First-principles data

According to r2SCAN+rVV10, MoO2Cl2 adsorbed on a full inhibitor layer of bis(dimethylamino)dimethylsilane (bound by SiMe2(NMe2)2 → SiC6H17N2* + ½ H2; 1.2 per nm²) on pristine Pt(111) (lateral cell area: 1.67 nm²) has a nearest-neighbor distance from the molecule's O to surface Pt of 2.12 Å, a nearest-neighbor distance from the molecule's Mo to surface Pt of 2.72 Å, a vertical distance of the precursor's Mo above the undisturbed layer's highest heavy atom of -2.4 Å and a Bader net charge of the adsorbate of -0.53 e.